AuAgCu4Y6 (I4/mmm, #139) by r²SCAN → incompressibility 77 GPa
Ga3Co4Ta (I4/mmm, #139) by PET-OMat-S (machine-learned potential) → incompressibility 169 GPa
TaV5C4 (C2/m) by MACE-MPA-0 (machine-learned potential) → incompressibility 247 GPa
Nb5TiGe3 (R3, #146) by PBEsol → incompressibility 151 GPa
Ag5Pt4 (I4/mmm, #139) by SevenNet-l3i5 (machine-learned potential) → incompressibility 149 GPa
PbCd2GeP4 (I-4, #82) by PBEsol → incompressibility 66 GPa
Al2FeCrMg2O8 (Imm2, #44) by PET-OMat-S (machine-learned potential) (remark: not the ground state) → incompressibility 174 GPa
VNb2TaN4 (P3m1, #156) by r²SCAN → incompressibility 338 GPa